Calculated properties

When the breakup of free GeCl2(PH3)⁺ into the PH3⁺ fragment ion and its neutral partner GeCl2 is calculated with ωB97M-V//ωB97X-D3(BJ) (remark: not checked against measurements), the fragmentation energy at 0 K is 1.52 eV.
When adsorbed Al(CH3)I2 on Mo(111) is calculated with detailed balance with unit sticking on optB88-vdW//rev-vdW-DF2 (remark: the same calculation in rev-vdW-DF2 missed its lab check on binding energies), the log10 k_des (s⁻¹) at 200 °C is -23.0, the log10 k_des (s⁻¹) at 300 °C is -15.8 and the log10 k_des (s⁻¹) at 400 °C is -10.8.
When an O atom (bonded to 2 In and 1 Ga; 3.11 Å from the defect) at interstitial H (charge -1; as a hydroxyl; nearest metals In at 2.3 Å, In at 2.4 Å, In at 2.4 Å, In at 2.8 Å and In at 2.9 Å) in a-InGaZnO (In:Ga:Zn = 3:1:2) is calculated with DFT (r2SCAN) (remark: such values missed their lab check; a learned potential made the glass; it may ionize in a larger cell; metals trap two of the electrons, and in HSE06 such forms are almost never as stable as charge +1), the C_Q (e²qQ/h) of ¹⁷O is 5.46 MHz and the quadrupolar asymmetry is 0.14.
We ran HSE06 ΔSCF on r²SCAN geometries on a defect pair of an As vacancy and N on the As site in cubic GaAs (charge -1, atom: N with 4 Ga at 2.04 to 2.11 Å, part of the defect) (remark: such values missed their lab check; one k-point can split like atoms by about 0.3 eV) and found that its ΔE_B(N 1s) relative to N_As (q = 0) is -0.44 eV.
We ran ωB97X-D3(BJ) on gaseous SiH3(OH)⁺ (doublet, cation of: silanol) and found that its maximum Hirshfeld atomic spin population among the single-atom H ligands at the Si centre is 0.29 and its spin population (Hirshfeld) of the hydroxido ligand is 0.10.
When the gas-phase reaction [SiCl2]2 → 2 SiCl2 is calculated with PBE0-D3(BJ) (remark: not checked against measurements), the 298 K dissociation enthalpy is 105.0 kJ/mol and the ΔS(298 K, 1 bar) for the reaction is 154 J/(mol K).
When HfCl4 adsorbed on fluorinated rutile GeO2(110), with 5.6 terminal F and 5.6 bridging F per nm² (coverage 0.93 per nm², intact) is calculated with rev-vdW-DF2//r²SCAN+rVV10 (remark: not checked against measurements; depends on the slab's thickness), the adsorption energy E_ads (negative = exothermic) is -0.38 eV.
When a free-standing TiO2(100) thin film (rutile, P42/mnm, 6 cation layers) ((2×2) cell, 1 H2O(ads)/54 Å² on each side) is calculated with PBEsol on r²SCAN+rVV10 geometries (remark: not checked against measurements; these methods wrongly put other TiO2 phases below rutile), the total energy referenced to the bulk P42/mnm rutile phase and isolated H2O molecules (T = 0 K) is 133.9 meV per cation.
We ran hybrid DFT (HSE06) on Ge on Ga's site next to a vacancy of Ga in β-Ga2O3 (C2/m) (in the lowest form on its migration path) (remark: not checked against measurements) and found that its P_min (q = -2, E_F at VBM), lowest principal value of the elastic dipole tensor P_ij (P > 0 for expansion) is -13.5 eV, its intermediate principal double-force moment of the defect (elastic dipole, positive = expansive), charge -2, Fermi level at the top of the valence band is 4.8 eV and its maximum eigenvalue of the elastic dipole tensor P_ij for q = -2 and E_F = E_VBM (positive = expansive) is 6.8 eV.
We ran r²SCAN on PBEsol geometries on random substitution of titanium by aluminum in AlTi (P4/mmm) (c = 2.9/100 per lattice site, or 6% relative to Ti sites only) and found that its density of states at the Fermi level is 0.70 states/(eV atom).
We ran DFT (r2SCAN) on a defect pair of Ga on the Si site and B on the Si site in quartz (SiO2) (P3221) (charge -1, C1 symmetry, local vibrational mode: the only one, in a phonon gap) (remark: its lab check passed, but had no case like this; may lie within the host's longitudinal optical band) and found that its change in harmonic wavenumber when the defect's boron-11 atom is replaced by boron-10 is 18.9 1/cm and its harmonic isotope shift for ²⁸Si → ³⁰Si at a nearby Si atom is -6.5 1/cm.
When the gas-phase reaction Fe(iPr-amd)2 → Fe(iPr-amd) + iPr-amd (iPr-amd: N,N'-diisopropylacetamidinato) is calculated with a collision-limit estimate on r²SCAN-D4//PBE0-D3(BJ) (remark: not checked against measurements; a ground state's spin is unsure), the log10 k_∞ (s⁻¹), upper bound, 200 °C is -23.0, the log10 k_∞ (s⁻¹), upper bound, 300 °C is -15.2 and the log10 k_∞ (s⁻¹), upper bound, 400 °C is -9.8.